monoclinic Li1 Lu2 Nb1 O6 (space group P21/c) was studied in DFT-r2SCAN, where its atomic volume equals 11.6 Å³ per atom.

tetragonal Ag5 Co4 Nb1 (space group P4/mmm) was studied in PET-OMat-S (machine-learned potential), where its atomic volume equals 15.2 Å³ per atom.